At the HSE06 level, Mn1 O4 Pd1 [P21212] (wavelength: 193) shows a HSE06 refractive index at 193 nm of 1.79 and a double refraction at 193 nm calculated from HSE06 hybrid-functional bands of 0.119.
At the r2SCAN+rVV10 level, Na3 O4 Pa1 [P2/c] shows a modulus of rigidity (G) of 38 GPa and an E of 96 GPa.